Computed values

DFT (PBEsol) gives Be2Hg5Te7 (R3m) an elastic constant C44 of 15.27 GPa, a Poisson's ratio (Hill average) of 0.341, a longitudinal speed of sound in a polycrystal of 3.006 km/s, a transverse speed of sound in a polycrystal of 1.478 km/s and an elastic Debye temperature of 157.4 K. DFT (PBEsol) gives MgTiN2 (R-3m) a volume of 9.7 Å³ per atom.